Calculated properties

[ωB97X-D3(BJ)] the gas-phase protolysis Ni(Me-amd)2 + HCOOH → Ni(Me-amd)(HCOO) + HMe-amd, HMe-amd: N,N'-dimethylacetamidine, Me-amd: N,N'-dimethylacetamidinate (remark: spin-contaminated): newly formed Ni–O bond distance in product 1 = 1.97 Å, Mayer bond order of the new Ni-O bond in the first product = 1.05, Hirshfeld partial charge on the Ni atom of the first product = 0.28 e